Computed values

Compound & Symmetry & Functional & DOS within ~0.4 eV of E$_{F}$ [states/eV per atom] \\
\hline
Al$_{11}$RhTa$_{4}$ & C222 & GGA-PBE & 0.396 \\